Relaxed structures from a DFT study of the reaction O-GaMe2* + AcOH → O-GaMe(OAc)* + CH4 (co-reactant's ligand exchange; following O-H* + GaMe3 → O-GaMe2* + CH4; the grafted Ga is bonded to one O and one OH of the surface) on α-cristobalite SiO2(101) with 4.9 single silanols per nm²

They can include metastable forms, forms that only their symmetry keeps from distorting, and reference structures, such as a clean host or a free molecule. Many lattices were held, and may come from another functional. Learned potentials proposed many of the starting structures, and made any amorphous part.

A slab (4 C, 1 Ga, 25 H, 66 O and 32 Si atoms), relaxed in r2SCAN+rVV10 with the first 40 atoms held:
128
Lattice="12.8567 0 0 -2.0524 12.6918 0 0 0 25" pbc="T T F"
H 7.08 2.814 6
H 3.353 5.987 6
H -0.375 9.16 6
H 8.755 12.333 6
H 1.73 0.184 6.474
H 10.859 3.357 6.474
H 7.132 6.53 6.474
H 3.405 9.703 6.474
O 5.86 1.102 7.332
O 2.133 4.275 7.332
O 11.262 7.448 7.332
O 7.535 10.621 7.332
Si 6.589 2.542 7.355
Si 2.862 5.715 7.355
Si -0.866 8.888 7.355
Si 8.264 12.061 7.355
Si 2.254 0.295 7.843
O 9.267 0.518 7.774
Si 11.383 3.467 7.843
O 5.539 3.691 7.774
Si 7.656 6.64 7.843
O 1.812 6.864 7.774
Si 3.929 9.813 7.843
O 10.941 10.037 7.774
O 0 2.816 7.898
O 9.129 5.989 7.898
O 5.402 9.162 7.898
O 1.675 12.335 7.898
Si 5.232 0.017 8.345
O 2.383 1.84 8.29
Si 1.505 3.19 8.345
O 11.512 5.013 8.29
Si 10.634 6.363 8.345
O 7.785 8.186 8.29
Si 6.907 9.536 8.345
O 4.058 11.358 8.29
O 7.806 2.577 8.414
O 4.078 5.75 8.414
O 0.351 8.923 8.414
O 9.481 12.096 8.414
Si 9.1 1.719 8.848
O 10.409 2.669 8.868
Si 5.379 4.892 8.856
O 6.682 5.848 8.866
Si 1.651 8.068 8.86
O 2.958 9.016 8.865
Si 10.777 11.241 8.852
O -0.772 12.19 8.868
O 5.307 0.638 9.825
O 1.546 3.792 9.845
O 10.662 6.995 9.828
O 6.934 10.173 9.827
O 8.85 1.149 10.337
O 5.189 4.333 10.361
O 1.45 7.532 10.375
O 10.536 10.705 10.358
Si 4.613 0.366 11.25
O 0.057 2.126 11.233
O 9.218 5.291 11.218
O 5.493 8.472 11.218
O 1.755 11.655 11.194
Si 0.884 3.523 11.289
Si 9.995 6.713 11.263
Si 6.262 9.9 11.262
O 3.602 1.596 11.525
O -0.114 4.749 11.623
O 8.965 7.908 11.612
O 5.229 11.087 11.613
Si 9.348 1.323 11.865
Si 5.646 4.519 11.905
Si 1.903 7.742 11.921
Si 11.037 10.865 11.888
O 10.819 0.68 12.015
O -0.345 10.255 12.049
O 7.128 3.928 12.15
O 3.382 7.136 12.154
O 9.491 2.88 12.282
O 5.736 6.08 12.321
O 5.745 0.372 12.408
Si 12.336 1.107 12.355
O 2.02 3.478 12.444
Si 8.682 4.275 12.373
O 11.15 6.722 12.395
Si 4.934 7.479 12.379
O 1.996 9.293 12.357
O 7.424 9.909 12.391
Si 1.181 10.7 12.389
O -1.735 12.413 12.376
Si 3.38 2.645 12.738
Si 8.741 9.042 12.746
O 8.324 0.536 12.834
O 4.601 3.706 12.834
Si -0.374 5.876 12.757
O 0.867 6.907 12.85
O 10.01 10.043 12.841
Si 5.016 12.204 12.774
O 12.431 1.871 13.792
O 8.928 4.987 13.823
O 5.165 8.218 13.821
O 1.335 11.508 13.764
H 3.478 0.84 13.97
O 3.216 1.772 14.108
H 9.841 4.952 14.146
O -0.713 5.139 14.172
H 6.072 8.193 14.159
O 8.421 8.331 14.18
H 4.861 10.506 14.197
O 4.82 11.472 14.21
H -0.41 4.225 14.258
H 8.709 7.414 14.279
H 0.117 1.444 14.472
H 9.602 11.926 14.948
H 1.274 8.411 15.132
H 3.009 8.748 15.19
H 2.038 0.421 15.492
Ga 1.652 10.887 15.513
O 1.074 0.296 15.591
C 2.045 8.99 15.645
O -0.475 10.808 15.846
C 10.085 11.479 15.821
C -1.304 11.702 15.751
H 9.87 10.415 15.86
H 3.963 0.694 16.258
H 2.074 8.675 16.692
H 9.686 11.985 16.704
C 2.158 12.396 16.653
H 3.245 12.376 16.771
H 1.713 12.295 17.647

A slab (4 C, 1 Ga, 25 H, 66 O and 32 Si atoms), relaxed in r2SCAN+rVV10 with the first 40 atoms held:
128
Lattice="12.8567 0 0 -2.0524 12.6918 0 0 0 25" pbc="T T F"
H 7.08 2.814 6
H 3.353 5.987 6
H -0.375 9.16 6
H 8.755 12.333 6
H 1.73 0.184 6.474
H 10.859 3.357 6.474
H 7.132 6.53 6.474
H 3.405 9.703 6.474
O 5.86 1.102 7.332
O 2.133 4.275 7.332
O 11.262 7.448 7.332
O 7.535 10.621 7.332
Si 6.589 2.542 7.355
Si 2.862 5.715 7.355
Si -0.866 8.888 7.355
Si 8.264 12.061 7.355
Si 2.254 0.295 7.843
O 9.267 0.518 7.774
Si 11.383 3.467 7.843
O 5.539 3.691 7.774
Si 7.656 6.64 7.843
O 1.812 6.864 7.774
Si 3.929 9.813 7.843
O 10.941 10.037 7.774
O 0 2.816 7.898
O 9.129 5.989 7.898
O 5.402 9.162 7.898
O 1.675 12.335 7.898
Si 5.232 0.017 8.345
O 2.383 1.84 8.29
Si 1.505 3.19 8.345
O 11.512 5.013 8.29
Si 10.634 6.363 8.345
O 7.785 8.186 8.29
Si 6.907 9.536 8.345
O 4.058 11.358 8.29
O 7.806 2.577 8.414
O 4.078 5.75 8.414
O 0.351 8.923 8.414
O 9.481 12.096 8.414
Si 9.102 1.719 8.849
O 10.409 2.671 8.867
Si 5.381 4.894 8.852
O 6.682 5.85 8.865
Si 1.65 8.065 8.855
O 2.955 9.018 8.867
Si 10.775 11.239 8.85
O -0.772 12.186 8.869
O 5.246 0.635 9.84
O 1.556 3.805 9.834
O 10.676 7.002 9.825
O 6.956 10.176 9.821
O 8.868 1.147 10.34
O 10.521 10.68 10.345
O 5.205 4.331 10.355
O 1.455 7.499 10.359
O 0.114 2.102 11.224
O 9.263 5.279 11.211
O 5.499 8.484 11.201
Si 4.617 0.374 11.307
Si 0.906 3.515 11.28
Si 10.026 6.707 11.266
Si 6.286 9.9 11.255
O 1.778 11.647 11.262
O -0.127 4.718 11.606
O 8.986 7.89 11.625
O 5.263 11.094 11.6
O 3.606 1.576 11.682
Si 9.398 1.317 11.859
Si 5.693 4.533 11.887
Si 1.931 7.677 11.898
Si 11.048 10.835 11.865
O 10.869 0.674 11.994
O -0.339 10.188 11.981
O 7.169 3.923 12.12
O 3.419 7.088 12.114
Si 12.391 1.082 12.349
O 9.536 2.873 12.278
O 5.808 6.099 12.285
O 2.015 9.228 12.342
O -1.688 12.38 12.334
O 5.797 0.369 12.415
O 2.05 3.524 12.419
Si 8.722 4.264 12.362
O 11.187 6.718 12.393
Si 4.962 7.47 12.352
O 7.444 9.894 12.387
Si 1.177 10.618 12.361
O 8.38 0.53 12.836
Si 3.408 2.722 12.82
O 4.648 3.761 12.834
Si -0.355 5.838 12.75
O 0.911 6.844 12.844
Si 8.759 9.028 12.752
O 10.034 10.023 12.842
Si 5.069 12.207 12.765
O 12.515 1.821 13.789
O 8.955 4.974 13.816
O 5.164 8.204 13.805
O 1.269 11.326 13.796
H 9.864 4.93 14.148
H 6.069 8.173 14.149
O -0.697 5.103 14.165
O 8.423 8.324 14.186
H 4.939 10.489 14.157
O 4.886 11.453 14.196
O 3.321 2.124 14.311
H -0.39 4.189 14.253
H 8.725 7.413 14.297
H 0.222 1.36 14.459
H 2.679 1.433 14.536
O 1.29 0.408 15.344
H 9.595 12.528 15.447
Ga 1.291 10.776 15.488
H 3.058 12.439 15.517
H 9.938 10.775 15.592
C -1.201 12.029 15.777
H 3.392 9.497 15.999
C 10.19 11.772 15.956
H 1.953 8.471 16.15
O -0.431 11.043 16.151
C 4.695 0.183 16.432
H 4.901 1.252 16.379
C 2.369 9.457 16.372
H 3.599 0.119 16.504
H 9.963 11.797 17.026
H 3.107 12.425 17.308
H 2.359 9.612 17.451

A slab (4 C, 1 Ga, 25 H, 66 O and 32 Si atoms), relaxed in r2SCAN+rVV10 with the first 40 atoms held:
128
Lattice="12.8567 0 0 -2.0524 12.6918 0 0 0 25" pbc="T T F"
H 7.08 2.814 6
H 3.353 5.987 6
H -0.375 9.16 6
H 8.755 12.333 6
H 1.73 0.184 6.474
H 10.859 3.357 6.474
H 7.132 6.53 6.474
H 3.405 9.703 6.474
O 5.86 1.102 7.332
O 2.133 4.275 7.332
O 11.262 7.448 7.332
O 7.535 10.621 7.332
Si 6.589 2.542 7.355
Si 2.862 5.715 7.355
Si -0.866 8.888 7.355
Si 8.264 12.061 7.355
Si 2.254 0.295 7.843
O 9.267 0.518 7.774
Si 11.383 3.467 7.843
O 5.539 3.691 7.774
Si 7.656 6.64 7.843
O 1.812 6.864 7.774
Si 3.929 9.813 7.843
O 10.941 10.037 7.774
O 0 2.816 7.898
O 9.129 5.989 7.898
O 5.402 9.162 7.898
O 1.675 12.335 7.898
Si 5.232 0.017 8.345
O 2.383 1.84 8.29
Si 1.505 3.19 8.345
O 11.512 5.013 8.29
Si 10.634 6.363 8.345
O 7.785 8.186 8.29
Si 6.907 9.536 8.345
O 4.058 11.358 8.29
O 7.806 2.577 8.414
O 4.078 5.75 8.414
O 0.351 8.923 8.414
O 9.481 12.096 8.414
Si 9.103 1.719 8.85
Si 10.775 11.236 8.846
O 10.409 2.672 8.866
Si 5.381 4.894 8.85
O 6.682 5.851 8.865
Si 1.652 8.067 8.858
O 2.956 9.021 8.864
O -0.775 12.188 8.869
O 5.246 0.622 9.845
O 1.539 3.805 9.838
O 10.669 7.007 9.823
O 6.951 10.19 9.815
O 8.87 1.15 10.341
O 10.523 10.634 10.323
O 5.208 4.325 10.351
O 1.476 7.517 10.37
O 9.248 5.313 11.228
O 5.477 8.519 11.19
Si 6.266 9.933 11.245
Si 4.599 0.402 11.309
O 0.052 2.178 11.271
Si 0.881 3.569 11.29
Si 10.011 6.742 11.265
O 1.721 11.702 11.314
O 3.623 1.646 11.641
O -0.117 4.8 11.608
O 8.975 7.934 11.61
O 5.248 11.135 11.579
Si 11.044 10.836 11.838
Si 9.387 1.33 11.864
Si 5.695 4.553 11.879
Si 1.945 7.732 11.91
O 10.854 0.681 12.018
O -0.351 10.185 12.006
O 7.165 3.937 12.134
O 5.814 6.123 12.245
O 3.424 7.129 12.155
O -1.67 12.404 12.2
Si 12.385 1.078 12.342
O 9.532 2.89 12.267
O 2.039 9.29 12.323
O 5.768 0.398 12.434
O 2.031 3.57 12.428
Si 8.719 4.282 12.371
O 11.169 6.773 12.396
Si 4.977 7.497 12.351
O 7.421 9.929 12.381
Si 1.153 10.644 12.412
Si 8.742 9.071 12.739
O 8.353 0.557 12.836
Si 3.39 2.768 12.789
O 4.64 3.797 12.836
Si -0.36 5.919 12.753
O 10.009 10.076 12.836
Si 5.045 12.227 12.764
O 0.903 6.923 12.851
O 12.563 1.704 13.831
O 8.958 4.978 13.829
O 5.244 8.217 13.796
O 1.195 11.306 13.876
H 6.158 8.178 14.118
O 3.142 2.103 14.246
H 9.869 4.935 14.158
O -0.716 5.199 14.172
O 8.408 8.363 14.173
H 4.982 10.507 14.181
O 4.845 11.464 14.184
H 8.739 7.464 14.299
H 0.254 1.161 14.418
H -0.257 4.377 14.378
H -0.001 11.976 14.443
H 3.845 1.563 14.621
O -0.872 12.206 14.976
H 1.606 8.278 15.173
H 3.328 8.691 15.165
Ga 1.863 10.751 15.605
C 2.375 8.882 15.66
H 5.296 0.165 15.912
H 9.862 10.674 15.937
C -1.012 11.351 15.956
O -0.097 10.602 16.326
H 3.63 0.433 16.502
C 2.41 12.415 16.467
C 10.491 11.307 16.573
H 10.041 12.299 16.595
H 2.458 8.556 16.7
H 2.748 12.252 17.492
H 10.538 10.87 17.568

A slab (4 C, 1 Ga, 25 H, 66 O and 32 Si atoms), relaxed in r2SCAN+rVV10 with the first 40 atoms held:
128
Lattice="12.8567 0 0 -2.0524 12.6918 0 0 0 25" pbc="T T F"
H 7.08 2.814 6
H 3.353 5.987 6
H -0.375 9.16 6
H 8.755 12.333 6
H 1.73 0.184 6.474
H 10.859 3.357 6.474
H 7.132 6.53 6.474
H 3.405 9.703 6.474
O 5.86 1.102 7.332
O 2.133 4.275 7.332
O 11.262 7.448 7.332
O 7.535 10.621 7.332
Si 6.589 2.542 7.355
Si 2.862 5.715 7.355
Si -0.866 8.888 7.355
Si 8.264 12.061 7.355
Si 2.254 0.295 7.843
O 9.267 0.518 7.774
Si 11.383 3.467 7.843
O 5.539 3.691 7.774
Si 7.656 6.64 7.843
O 1.812 6.864 7.774
Si 3.929 9.813 7.843
O 10.941 10.037 7.774
O 0 2.816 7.898
O 9.129 5.989 7.898
O 5.402 9.162 7.898
O 1.675 12.335 7.898
Si 5.232 0.017 8.345
O 2.383 1.84 8.29
Si 1.505 3.19 8.345
O 11.512 5.013 8.29
Si 10.634 6.363 8.345
O 7.785 8.186 8.29
Si 6.907 9.536 8.345
O 4.058 11.358 8.29
O 7.806 2.577 8.414
O 4.078 5.75 8.414
O 0.351 8.923 8.414
O 9.481 12.096 8.414
Si 10.784 11.24 8.85
Si 9.106 1.72 8.856
O 10.409 2.675 8.865
Si 5.376 4.889 8.854
O 6.679 5.847 8.867
Si 1.65 8.067 8.856
O 2.958 9.015 8.865
O -0.775 12.198 8.865
O 5.263 0.679 9.809
O 1.528 3.841 9.818
O 10.667 7.004 9.823
O 6.895 10.15 9.845
O 5.173 4.295 10.343
O 10.603 10.664 10.349
O 8.93 1.161 10.367
O 1.43 7.519 10.359
Si 4.576 0.396 11.236
O 0.065 2.176 11.225
O 9.19 5.33 11.208
O 1.794 11.648 11.186
Si 0.855 3.593 11.255
Si 9.99 6.737 11.255
O 5.462 8.524 11.35
Si 6.268 9.925 11.316
O 3.528 1.585 11.556
O -0.161 4.8 11.59
O 8.966 7.945 11.589
O 5.265 11.139 11.687
Si 9.404 1.381 11.904
Si 5.637 4.486 11.884
Si 1.919 7.714 11.893
Si -1.738 10.884 11.871
O 7.124 3.897 12.113
O 3.379 7.056 12.086
O -0.273 10.28 12.115
O 10.871 0.765 12.169
O 5.751 0.467 12.348
O 9.516 2.945 12.292
O 5.741 6.047 12.269
O 2.067 9.265 12.318
O -1.66 12.45 12.254
Si 12.426 1.14 12.376
O 2.017 3.604 12.38
Si 8.657 4.312 12.361
O 11.133 6.759 12.396
Si 4.916 7.424 12.42
O 7.474 9.943 12.404
Si 1.276 10.686 12.41
Si 3.312 2.693 12.721
Si 8.808 9.085 12.719
O 4.604 3.666 12.825
Si -0.391 5.91 12.75
O 0.864 6.924 12.841
O 10.06 10.096 12.82
Si 5.01 12.323 12.763
O 8.352 0.598 12.857
O -0.176 1.822 13.836
O 8.846 5.056 13.804
O 1.547 11.465 13.776
O 5.194 7.913 13.935
H 0.75 1.809 14.131
O 2.922 1.937 14.11
H 3.254 1.032 14.218
H 9.743 5.03 14.168
O -0.731 5.172 14.161
H 8.507 7.413 14.188
O 8.64 8.373 14.192
H 4.955 8.791 14.247
O 4.666 11.676 14.231
H -0.393 4.277 14.288
H 2.787 8.767 15.014
H 9.229 11.248 14.95
H 5.359 11.785 14.971
H 7.505 9.216 15.153
Ga 2.762 11.335 15.207
O 6.806 9.853 15.45
H 5.054 1.165 15.642
C 2.967 9.491 15.811
C 7.306 11.031 15.794
C 8.786 11.158 15.949
O 6.539 11.976 15.937
C 4.778 0.296 16.244
H 3.958 9.313 16.238
H 9.224 10.278 16.421
H 9.016 12.063 16.507
H 2.236 9.295 16.602
H 3.791 0.482 16.677
H 5.494 0.222 17.067

A slab (4 C, 1 Ga, 25 H, 66 O and 32 Si atoms), relaxed in r2SCAN+rVV10 with the first 40 atoms held:
128
Lattice="12.8567 0 0 -2.0524 12.6918 0 0 0 25" pbc="T T F"
H 7.08 2.814 6
H 3.353 5.987 6
H -0.375 9.16 6
H 8.755 12.333 6
H 1.73 0.184 6.474
H 10.859 3.357 6.474
H 7.132 6.53 6.474
H 3.405 9.703 6.474
O 5.86 1.102 7.332
O 2.133 4.275 7.332
O 11.262 7.448 7.332
O 7.535 10.621 7.332
Si 6.589 2.542 7.355
Si 2.862 5.715 7.355
Si -0.866 8.888 7.355
Si 8.264 12.061 7.355
Si 2.254 0.295 7.843
O 9.267 0.518 7.774
Si 11.383 3.467 7.843
O 5.539 3.691 7.774
Si 7.656 6.64 7.843
O 1.812 6.864 7.774
Si 3.929 9.813 7.843
O 10.941 10.037 7.774
O 0 2.816 7.898
O 9.129 5.989 7.898
O 5.402 9.162 7.898
O 1.675 12.335 7.898
Si 5.232 0.017 8.345
O 2.383 1.84 8.29
Si 1.505 3.19 8.345
O 11.512 5.013 8.29
Si 10.634 6.363 8.345
O 7.785 8.186 8.29
Si 6.907 9.536 8.345
O 4.058 11.358 8.29
O 7.806 2.577 8.414
O 4.078 5.75 8.414
O 0.351 8.923 8.414
O 9.481 12.096 8.414
Si 9.105 1.72 8.852
O 10.408 2.673 8.868
Si 5.377 4.89 8.856
O 6.681 5.846 8.866
Si 1.651 8.067 8.859
O 2.958 9.017 8.864
Si 10.783 11.238 8.854
O -0.775 12.198 8.865
O 5.262 0.68 9.809
O 1.521 3.844 9.817
O 10.659 7.001 9.824
O 6.915 10.166 9.832
O 8.911 1.153 10.362
O 5.18 4.307 10.351
O 1.446 7.521 10.365
O 10.597 10.668 10.354
Si 4.571 0.416 11.238
O 0.054 2.187 11.227
O 9.173 5.346 11.227
O 1.778 11.674 11.201
Si 0.842 3.605 11.255
Si 9.969 6.76 11.254
O 5.483 8.513 11.298
Si 6.258 9.931 11.284
O 3.54 1.617 11.556
O -0.175 4.815 11.584
O 8.952 7.977 11.567
O 5.242 11.149 11.609
Si 9.398 1.375 11.888
Si 5.629 4.514 11.896
Si 1.913 7.737 11.907
Si 11.092 10.884 11.886
O 3.377 7.096 12.133
O -0.293 10.296 12.135
O 10.864 0.777 12.168
O 7.11 3.921 12.152
O 5.761 0.489 12.346
O 9.476 2.933 12.288
O 5.738 6.077 12.272
O 2.043 9.289 12.317
O -1.678 12.455 12.258
Si 12.422 1.149 12.381
O 2.003 3.621 12.38
Si 8.65 4.321 12.378
O 11.113 6.781 12.397
Si 4.92 7.464 12.413
O 7.439 9.979 12.397
Si 1.255 10.708 12.423
Si 3.303 2.718 12.723
Si -0.408 5.93 12.742
Si 8.761 9.095 12.725
Si 4.993 12.294 12.721
O 4.586 3.702 12.835
O 0.85 6.937 12.839
O 10.032 10.089 12.826
O 8.386 0.527 12.861
O -0.185 1.845 13.833
O 8.889 5.03 13.83
O 1.53 11.492 13.785
O 5.081 8.097 13.892
H 0.735 1.814 14.144
O 2.916 1.95 14.105
H 3.241 1.041 14.203
H 9.802 5.002 14.154
O -0.763 5.188 14.15
H 8.682 7.424 14.215
H 5.956 8.319 14.232
O 8.471 8.364 14.151
O 4.652 11.625 14.173
H 7.505 12.302 14.218
H -0.382 4.315 14.301
H 5.4 11.161 14.669
O 8.174 11.983 14.858
H 2.821 8.812 15.072
Ga 2.761 11.361 15.209
H 5.162 1.198 15.529
O 6.566 10.543 15.497
C 7.705 10.982 15.595
C 2.93 9.543 15.874
H 9.613 10.165 16.005
C 4.838 0.373 16.168
H 3.903 9.383 16.345
H 3.857 0.63 16.577
H 2.154 9.361 16.624
C 8.715 10.456 16.553
H 5.538 0.306 17.005
H 8.308 9.604 17.09
H 8.997 11.249 17.251

A slab (4 C, 1 Ga, 25 H, 66 O and 32 Si atoms), relaxed in r2SCAN+rVV10 with the first 40 atoms held:
128
Lattice="12.8567 0 0 -2.0524 12.6918 0 0 0 25" pbc="T T F"
H 7.08 2.814 6
H 3.353 5.987 6
H -0.375 9.16 6
H 8.755 12.333 6
H 1.73 0.184 6.474
H 10.859 3.357 6.474
H 7.132 6.53 6.474
H 3.405 9.703 6.474
O 5.86 1.102 7.332
O 2.133 4.275 7.332
O 11.262 7.448 7.332
O 7.535 10.621 7.332
Si 6.589 2.542 7.355
Si 2.862 5.715 7.355
Si -0.866 8.888 7.355
Si 8.264 12.061 7.355
Si 2.254 0.294 7.843
O 9.266 0.518 7.774
Si 11.383 3.467 7.843
O 5.539 3.691 7.774
Si 7.656 6.64 7.843
O 1.812 6.864 7.774
Si 3.929 9.813 7.843
O 10.942 10.037 7.774
O 0 2.816 7.898
O 9.129 5.989 7.898
O 5.402 9.162 7.898
O 1.675 12.335 7.898
Si 5.232 0.017 8.345
O 2.383 1.84 8.29
Si 1.505 3.19 8.345
O 11.512 5.013 8.29
Si 10.634 6.363 8.345
O 7.785 8.186 8.29
Si 6.907 9.536 8.345
O 4.058 11.358 8.29
O 7.806 2.577 8.414
O 4.078 5.75 8.414
O 0.351 8.923 8.414
O 9.48 12.096 8.414
Si 10.775 11.237 8.847
Si 9.103 1.719 8.851
O 10.409 2.671 8.867
Si 5.381 4.894 8.85
O 6.682 5.851 8.865
Si 1.653 8.068 8.859
O 2.956 9.021 8.865
O -0.775 12.189 8.869
O 5.249 0.629 9.843
O 1.539 3.805 9.838
O 10.67 7.007 9.824
O 6.955 10.192 9.814
O 8.871 1.149 10.342
O 10.525 10.636 10.325
O 5.207 4.323 10.35
O 1.477 7.519 10.372
O 9.251 5.311 11.232
O 5.481 8.516 11.185
Si 6.269 9.932 11.242
Si 4.599 0.403 11.304
O 0.051 2.181 11.275
Si 0.881 3.571 11.29
Si 10.013 6.741 11.267
O 1.723 11.701 11.294
O 3.621 1.643 11.643
O -0.114 4.806 11.607
O 8.976 7.934 11.61
O 5.247 11.132 11.574
Si 11.045 10.837 11.841
Si 9.386 1.327 11.866
Si 5.695 4.551 11.878
Si 1.947 7.737 11.911
O 10.853 0.681 12.023
O -0.349 10.19 12.01
O 7.165 3.936 12.134
O 5.813 6.121 12.243
O 3.426 7.135 12.159
O -1.67 12.405 12.206
Si 12.384 1.079 12.346
O 9.529 2.887 12.271
Si 4.981 7.498 12.349
O 2.041 9.295 12.322
O 5.766 0.394 12.431
O 2.031 3.573 12.427
Si 8.719 4.28 12.373
O 11.17 6.776 12.397
O 7.422 9.931 12.38
Si 1.158 10.652 12.403
Si 8.742 9.071 12.738
O 8.352 0.55 12.836
Si 3.389 2.768 12.789
O 4.64 3.795 12.835
Si -0.357 5.923 12.753
O 10.011 10.074 12.837
Si 5.043 12.222 12.759
O 0.904 6.929 12.854
O 12.562 1.705 13.836
O 8.956 4.975 13.832
O 5.259 8.217 13.791
O 1.213 11.331 13.859
H 6.175 8.176 14.107
O 3.137 2.109 14.248
H 9.867 4.932 14.161
O -0.713 5.2 14.172
O 8.402 8.363 14.171
H 4.995 10.5 14.174
O 4.832 11.453 14.175
H 8.741 7.469 14.304
H 0.262 1.169 14.42
H -0.255 4.376 14.375
H 0.023 11.996 14.439
H 3.837 1.57 14.63
O -0.839 12.225 14.987
H 1.683 8.353 15.203
H 3.407 8.751 15.171
Ga 1.952 10.831 15.574
C 2.461 8.964 15.668
H 5.328 0.295 15.809
H 9.926 10.755 16.003
C -0.932 11.393 15.994
O 0.007 10.673 16.357
C 2.488 12.515 16.404
H 3.688 0.503 16.493
C 10.589 11.342 16.649
H 2.549 8.663 16.716
H 10.16 12.342 16.728
H 2.889 12.359 17.408
H 10.656 10.863 17.622

A slab (3 C, 1 Ga, 21 H, 66 O and 32 Si atoms), relaxed in r2SCAN+rVV10 with the first 40 atoms held:
123
Lattice="12.8567 0 0 -2.0524 12.6918 0 0 0 25" pbc="T T F"
H 7.08 2.814 6
H 3.353 5.987 6
H -0.375 9.16 6
H 8.755 12.333 6
H 1.73 0.184 6.474
H 10.859 3.357 6.474
H 7.132 6.53 6.474
H 3.405 9.703 6.474
O 5.86 1.102 7.332
O 2.133 4.275 7.332
O 11.262 7.448 7.332
O 7.535 10.621 7.332
Si 6.589 2.542 7.355
Si 2.862 5.715 7.355
Si -0.866 8.888 7.355
Si 8.264 12.061 7.355
Si 2.254 0.295 7.843
O 9.267 0.518 7.774
Si 11.383 3.467 7.843
O 5.539 3.691 7.774
Si 7.656 6.64 7.843
O 1.812 6.864 7.774
Si 3.929 9.813 7.843
O 10.941 10.037 7.774
O 0 2.816 7.898
O 9.129 5.989 7.898
O 5.402 9.162 7.898
O 1.675 12.335 7.898
Si 5.232 0.017 8.345
O 2.383 1.84 8.29
Si 1.505 3.19 8.345
O 11.512 5.013 8.29
Si 10.634 6.363 8.345
O 7.785 8.186 8.29
Si 6.907 9.536 8.345
O 4.058 11.358 8.29
O 7.806 2.577 8.414
O 4.078 5.75 8.414
O 0.351 8.923 8.414
O 9.481 12.096 8.414
Si 9.106 1.719 8.856
O 10.407 2.675 8.866
Si 5.379 4.895 8.854
O 6.682 5.85 8.864
Si 1.651 8.065 8.853
O 2.955 9.02 8.865
Si 10.781 11.237 8.856
O -0.775 12.195 8.864
O 5.216 0.661 9.827
O 1.516 3.842 9.817
O 10.645 7.002 9.826
O 6.958 10.183 9.816
O 1.456 7.481 10.346
O 8.917 1.15 10.362
O 5.196 4.346 10.364
O 10.592 10.658 10.353
O 0.043 2.191 11.234
O 5.438 8.538 11.195
Si 6.251 9.938 11.233
Si 4.528 0.449 11.274
Si 0.826 3.611 11.251
O 9.173 5.356 11.253
Si 9.963 6.773 11.264
O 1.684 11.735 11.277
O 5.231 11.161 11.517
O 3.564 1.693 11.624
O -0.197 4.825 11.563
O 8.944 7.987 11.584
Si 9.381 1.366 11.903
Si 5.639 4.58 11.905
Si 1.907 7.727 11.884
Si 11.058 10.878 11.894
O 10.852 0.778 12.177
O 7.103 3.965 12.196
O 3.383 7.122 12.151
O 2.033 9.292 12.231
O -0.339 10.263 12.165
O -1.692 12.451 12.246
O 9.457 2.929 12.288
O 5.767 6.15 12.281
O 5.735 0.46 12.369
Si 12.41 1.147 12.385
O 1.976 3.657 12.382
Si 8.658 4.327 12.404
O 11.116 6.8 12.399
Si 4.924 7.523 12.36
O 7.377 9.961 12.392
Si 1.208 10.678 12.437
Si -0.413 5.931 12.731
Si 8.713 9.105 12.738
Si 4.992 12.276 12.653
O 8.323 0.545 12.835
Si 3.3 2.812 12.778
O 4.572 3.82 12.848
O 0.854 6.932 12.827
O 9.975 10.108 12.828
O -0.182 1.834 13.838
O 5.168 8.282 13.795
O 8.912 5.013 13.862
O 1.499 11.308 13.866
O 4.612 11.417 14.038
O -0.76 5.187 14.139
H 6.068 8.198 14.149
O 8.348 8.374 14.149
H 4.988 10.52 14.101
H 0.73 1.785 14.167
O 2.938 2.156 14.204
H 9.825 4.975 14.184
H -0.368 4.319 14.295
H 8.737 7.507 14.317
H 3.607 1.571 14.639
H 6.181 2.933 14.907
Ga 2.813 11.459 15.126
O 4.813 0.633 15.329
C 5.935 2.642 15.934
H 3.312 9.132 15.932
C 5.856 1.145 15.997
H 4.97 3.095 16.167
C 3.069 10.07 16.436
O 6.665 0.433 16.554
H 6.707 3.006 16.609
H 2.155 9.924 17.013
H 3.88 10.352 17.107
